r2SCAN meta-GGA gives the (110) surface of Sc2AuGa2 in P4/mbm (ending in Ga over Sc) a work function φ of 3.66 eV. r²SCAN+rVV10 with HSE06 band edges predicts that a substitutional N impurity at the O site in cadmium telluromolybdate (CdMoTeO6) in P-42_1m, No. 113 (4e site, x = 0.28, y = 0.78, z = 0.79, in the growth limit that most favours the defect) (remark: further charges may be stable) has a midgap formation energy of 3.16 eV. DD-RSH-CAM predicts that a substitutional Mn impurity at the Th site in thorium nitride iodide (ThNI) in P4/nmm, No. 129 has an ε(2+/1+) − E_v of 0.14 eV, an E_c − ε(2+/1+) of 4.15 eV, an ε(1+/0) − E_v of 0.37 eV, an E_c − ε(1+/0) of 3.93 eV, an ε(0/1-) − E_v of 0.48 eV and an E_c − ε(0/1-) of 3.81 eV. r²SCAN+rVV10 with HSE06 band edges gives the Ag vacancy in Ag2CdGeTe2Se2 in C2, No. 5 (defect formation energy minimized over growth conditions) a ΔE_f(q = 0) with the Fermi energy at the VBM of 0.52 eV and a ΔE_f(q = -1) with the Fermi energy at the VBM of 0.58 eV.